## an antiparallel bilayer of boron phosphide midway between Ab Ba and Ab Cb stacking, sites lettered from the bottom, anions in capitals
rev-vdW-DF2 results
remark: not checked against measurements
energy relative to Ab Ba stacking: -19.73 meV per unit cell
interlayer distance between facing atomic planes: 3.776 Å